DFT results

r2SCAN gives amorphous La0.5Al0.35Si0.15O1.57 (remark: a learned potential made the glass) a form. energy of -3.408 eV atom⁻¹. r2SCAN+D3 predicts that amorphous S0.4Ge0.25Si0.2Ga0.15 (remark: a learned potential made the glass) has a form. energy of -0.274 eV atom⁻¹. r2SCAN predicts that amorphous Al0.405Y0.36Si0.135Ta0.1O1.67 (remark: a learned potential made the glass) has a form. energy of -3.33 eV atom⁻¹. r2SCAN+D3 gives amorphous S0.735Sb0.15Ge0.115 (remark: a learned potential made the glass) a form. energy of -0.151 eV atom⁻¹.